Simulation summary

## Ti transport along the Σ11 (113)/[1-10] symmetric tilt grain boundary in face-centred cubic Cu
GGA-PBEsol results
remark: the same calculation in r2SCAN missed its lab check
solute segregation energy from the preferred site in bulk copper (negative for binding): -0.18 eV

## diffusion of Ti in the plane of the coincidence interface of Cu(111) with Si-terminated 3C-SiC(111), matched at 13:9 surface cells, rotated by 13.9°, SiC strained by -1.4% and -1.4%
r²SCAN results
remark: this method missed its lab check; an idealized interface
solute segregation energy from the preferred site in bulk copper (negative for binding): -0.95 eV

## C diffusion along the Cu(111)/O-terminated α-quartz SiO2(0001) coincidence interface, matched at 4:1 surface cells, rotated by 0°, SiO2 strained by 2.8% and 2.8%
RPBE results
remark: the same calculation in r2SCAN missed its lab check; an idealized interface
solute segregation energy from the preferred site in bulk copper (negative for binding): -0.75 eV

## interfacial diffusion of Mg at the Cu(111)/Ru(0001) coincidence interface, matched at 13:12 surface cells, rotated by 16.1°, Ru strained by -2.7% and -2.7%
GGA-PBEsol results
remark: the same calculation in r2SCAN missed its lab check; an idealized interface
solute segregation energy from the preferred site in bulk copper (negative for binding): -0.19 eV